Calculated properties

Formula & Space group & Method & Bulk modulus [GPa] \\
\hline
In$_2$Al$_4$As$_3$P$_3$ & P3m1 & PET-OMAD-S+D3(BJ) (machine-learned potential) & 74 \\
Ga$_2$In$_4$AsSb$_5$ & Pmm2 & MACE-MPA-0 (machine-learned potential) & 44 \\
Pd$_3$Au$_8$ & C2/m & EAM (force field) & 173 \\
Ga3PAs2 & I-4m2 & r2SCAN & 76 \\